DFT results

ErBO3 (C2/c); r²SCAN; highest infrared-active longitudinal optical mode frequency 1212 cm⁻¹
RuNiBaO6 (#5); r²SCAN+U; net spin moment 0.00 μB/atom
Ba3SrSn2 (Ibam), holes; HSE06 + SOC; maximum S²σ/τ at room temperature 4.1 ×10¹⁰ W/(m K² s); maximum S²σ/τ at 600 K 13 ×10¹⁰ W/(m K² s); maximum S²σ/τ at 900 K 21 ×10¹⁰ W/(m K² s)
SnGeSe2 (#26), at a temperature of 300 K; r²SCAN+rVV10; lattice thermal conductivity along the a axis within a single 100 nm grain 2.8 W m⁻¹ K⁻¹; intragranular κ_lat along the b axis (grain size 100 nm) 1.1 W m⁻¹ K⁻¹; lattice thermal conductivity κL of an individual 100 nm crystallite along the c axis 0.74 W m⁻¹ K⁻¹
AgKO (#139); r²SCAN; mean phonon frequency ⟨ω⟩ for K atoms 134 cm⁻¹; mean phonon frequency ⟨ω⟩ for Ag atoms 114 cm⁻¹; mean phonon frequency ⟨ω⟩ for O atoms 371 cm⁻¹
eta-Sn4Au (#68); r²SCAN; vibrational free energy at 50 K 13 meV per atom; vibrational free energy at 100 K 4 meV per atom; vibrational free energy at 200 K -31 meV per atom; vibrational free energy at 298 K -78 meV per atom; vibrational free energy at 600 K -267 meV per atom; vibrational free energy at 1000 K -577 meV per atom
In3IrRhZr3 (#174); r²SCAN; electron–phonon coupling constant λ 0.27; relative contribution of the three lowest phonon branches to λ 22 %; critical temperature for superconductivity 0.00 K; anisotropic superconducting transition temperature 0.00 K; Sommerfeld constant γ including the electron-phonon factor (1 + λ) 8.1 mJ/(K² mol of formula units); spin-summed density of states at the Fermi energy 0.34 per eV per atom
Ti2HfN (#65); r²SCAN; u_rms(Hf) along a at 298 K 0.055 angstrom; rms displacement u_rms of Hf along [010] at T = 298 K 0.074 angstrom; u_rms of Hf along c at 298 K 0.054 angstrom; u_rms(Ti) along a at 298 K 0.060 angstrom; rms displacement u_rms of Ti along [010] at T = 298 K 0.058 angstrom; u_rms of Ti along c at 298 K 0.060 angstrom
ScBiO4 (#65); r²SCAN + SOC (remark: The undoped crystal's own electrons and holes change the coefficient by 10 μV/K or more up to 10¹⁹ per cm³ at 900 K, and the second set's often at heavier doping and lower temperature too. Those values, of which some even have their sign reversed, hang on the gap, and on giving electrons and holes the same relaxation time. r2SCAN usually makes a gap too narrow. HSE06 gives these bands a gap of 1.80 eV); intrinsic σ/τ along the a axis at 600 K 0.0030 ×10¹⁸ per Ω m s; intrinsic σ/τ along the a axis at 900 K 0.071 ×10¹⁸ per Ω m s; undoped electrical conductivity over relaxation time along the b axis at 600 K 0.0020 ×10¹⁸ per Ω m s; undoped electrical conductivity over relaxation time along the b axis at 900 K 0.045 ×10¹⁸ per Ω m s; relaxation-time-normalized electrical conductivity of the undoped crystal parallel to the c axis at 600 K 0.0021 ×10¹⁸ per Ω m s; relaxation-time-normalized electrical conductivity of the undoped crystal parallel to the c axis at 900 K 0.050 ×10¹⁸ per Ω m s
perovskite cerium scandate; r²SCAN+U; u_rms(Ce) along a at 298 K 0.070 angstrom; rms displacement u_rms of Ce along [010] at T = 298 K 0.084 angstrom; u_rms of Ce along c at 298 K 0.072 angstrom; u_rms(Sc) along a at 298 K 0.064 angstrom; rms displacement u_rms of Sc along [010] at T = 298 K 0.062 angstrom; u_rms of Sc along c at 298 K 0.063 angstrom
tetragonal perovskite SnTiO3; r²SCAN; high-frequency dielectric constant ε∞ 6.12; lattice contribution to the permittivity ε_latt 51.6; index of refraction (n) 2.47; refractive index anisotropy (Δn) 0.002; reflectivity below the band gap 0.180; high-frequency polarizability α∞ 9.98 Å³ per formula unit
Ni4ScAs2 (#136); r²SCAN; maximum phonon energy 39 meV